Computed values

The band of the antisymmetric Hf-O stretch of OH bonded to two Hf (the lower in wavenumber of 2 such; one mode per cell) at the reacting site before the step O-HfCl3* + H2O → O-HfCl2(OH)* + HCl (earlier: HfCl4 binds at O-H and loses Cl as HCl) on amorphous HfO2 with a surface OH density of 6.7 nm⁻² (A_cell = 1.2 nm²) was studied in GGA-PBEsol (remark: one small patch, and a learned potential made the glass), where its average length of the bonds undergoing the stretching vibration equals 2.115 Å. The band of the antisymmetric C-H stretch of CH3 bonded to Si (6 modes per cell) at the reacting site before the step O-SiMe3* + ZrCl4 → O-ZrCl3* + SiMe3Cl (earlier: SiMe3(NMe2) binds at O-H and loses NMe2 as HNMe2) on α-cristobalite SiO2(101) with 4.9 single silanols per nm² (1.6 nm² cell) was studied in rev-vdW-DF2, where its average length of the bonds undergoing the stretching vibration equals 1.103 Å. The band of the N-H stretch of hydrogen-bonded NH bonded to two Si (the higher in wavenumber of 2 such; one mode per cell) at the reacting site before the step N-H* + N-Hf(NH2)3* → (N)2Hf(NH2)2* + NH3 (earlier: HfCl4 binds at N-H and loses Cl as HCl, then NH3 replaces the grafted group's Cl with NH2, releasing HCl (three times)) on β-Si3N4(0001) surface terminated with 6.0 NH2 and 6.0 NH per nm² (A_cell = 1.5 nm²) was studied in GGA-PBEsol, where its average length of the bonds undergoing the stretching vibration equals 1.049 Å. Within GGA-PBEsol, the band of the symmetric Si-H stretch of SiH2 bonded to two O (one mode per cell) at the reacting site after the step O-SiH2(NEt2)* + H2O → O-SiH2(OH)* + HNEt2 (earlier: SiH2(NEt2)2 binds at O-H and loses NEt2 as HNEt2) on amorphous InGaZnO4 with a surface OH density of 6.9 nm⁻² (A_cell = 1.2 nm²) (remark: one small patch, and a learned potential made the glass; the product may have lower forms) is found to have an average length of the bonds undergoing the stretching vibration of 1.510 Å. The band of the antisymmetric N-H stretch of NH2 bonded to Si (2 modes per cell) at the reacting site before the step N-H* + Hf(NEtMe)4 → N-Hf(NEtMe)3* + HNEtMe on (2×1)-reconstructed Si(100) surface with each dimer capped by one NH2 and one H and all NH2 on the same side of the row (A_cell = 1.2 nm²) was studied in GGA-PBEsol, where its average length of the bonds undergoing the stretching vibration equals 1.024 Å. Within GGA-PBEsol, the band of the O-H stretch of weakly hydrogen-bonded OH bonded to two Al (the highest in wavenumber of 3 such; 2 modes per cell) at the reacting site after the step Ru(dmbd)(CO)3 → Ru(dmbd)(CO)2* + CO (dmbd = 2,3-dimethylbutadiene) on hydroxylated α-Al2O3(0001), with 15.3 bridging OH per nm² (1.4 nm² cell) (remark: the product may have lower forms) is found to have an average length of the bonds undergoing the stretching vibration of 0.969 Å. Within r2SCAN+rVV10, the band of the symmetric Mo-O stretch of O bonded to three Mo (one mode per cell) at the reacting site after the step OH* → O* + H* (earlier: OH is adsorbed alone) on bare Mo(110) surface (A_cell = 1.1 nm²) (remark: the product may have lower forms) is found to have an average length of the bonds undergoing the stretching vibration of 2.052 Å and a Cartesian spring constant between the bonded atoms along the internuclear axis of 7.9 eV/Å². The band of the antisymmetric Ru-C stretch of CH bonded to two C and Ru (mixed with the skeletal bend at CH bonded to two C and Ru; 2 modes per cell) at the reacting site after the step RuCp2 → Ru(C5H5)* + C5H5* on bare Rh(111) surface (A_cell = 1.0 nm²) was studied in rev-vdW-DF2 (remark: the product may have lower forms), where its average length of the bonds undergoing the stretching vibration equals 2.243 Å. The band of the antisymmetric Ru-N stretch of NH2 bonded to two Ru (one mode per cell) at the reacting site before the step NH2* → NH* + H* (earlier: NH2 is adsorbed alone) on bare Ru(0001) (1.0 nm² cell) was studied in rev-vdW-DF2, where its average length of the bonds undergoing the stretching vibration equals 2.113 Å.